With r2SCAN, we obtain for CaAg4ZnIn2 in #166 an unscreened plasma frequency of 6.51 eV, a square root of the mean-square Fermi velocity of 10.0 ×10⁵ m/s, a product of resistivity and mean free path of 11.9 ×10⁻¹⁶ Ω m², a plasma frequency along the direction where it is lowest of 5.66 eV, a max. plasma freq. of 6.90 eV and a product of bulk resistivity and mean free path (ρ0λ) along the optimal axis of 10.7 ×10⁻¹⁶ Ω m².
Calculations on Mn5Co6Al in #65 with r2SCAN yield a Vzz(Al) of 0.06 ×10²¹ V/m², an electric field gradient asymmetry η at the aluminum nucleus of 0.55, an abs(CQ) for Al of 0.209 MHz and a highest Al NQR frequency of 0.060 MHz.
Calculations on Ag10Si3S11 in P-1 with r2SCAN yield an occupation n_4d per Ag atom of 9.8, a centroid of the occupied Ag 4d PDOS (E_VBM = 0) of -3.44 eV, an occupation n_3p per Si atom of 2.2, an occupation n_3p per S atom of 4.8 and a centroid of the occupied S 3p PDOS (E_VBM = 0) of -3.38 eV.
With r²SCAN+rVV10 shifted to the HSE06 gap, we obtain for Cs3BaPb2Br9 in #164 a direct absorption edge (α = 1 μm⁻¹) of 3.76 eV, a calculated energy difference ΔE (absorption onset minus band gap) of 0.10 eV, a direct absorption edge (α = 10 μm⁻¹) of 4.04 eV, a 589 nm absorption coefficient due to k-conserving transitions of 0.00 per μm and an ideal solar cell efficiency η (thickness L = 0.5 μm, direct absorption) of 0.4 %.
With r2SCAN, we obtain for Na3LaU2N6 in C2/m a mean Bader atomic volume of sodium of 9.4 Å^3, a mean Bader atomic volume of lanthanum of 20.2 Å^3, a mean Bader atomic volume of uranium of 16.1 Å^3 and a mean Bader atomic volume of nitrogen of 17.8 Å^3.
Calculations on KLiRhF5 in #15 with r²SCAN with spin–orbit coupling yield a valence-band spin splitting of 0.00 meV, a coefficient α of the SOC-induced valence-band spin splitting of 0.00 eV Å, a conduction band spin-splitting energy of 0.00 meV and a conduction band spin splitting parameter αc of 0.00 eV Å.
With r²SCAN+rVV10, we obtain for Tl2HfBr2Cl4 in #12 an effective electron mass along a* of 1.2 m_0, a b-axis electron effective mass of 2.8 m_0 and an electron m* (∥ c) of 3.0 m_0.
With r²SCAN+U, we obtain for LiCrMo2O8 in #2 an abs(CQ) for Cr of 2.63 MHz and a highest Cr NQR frequency of 1.43 MHz.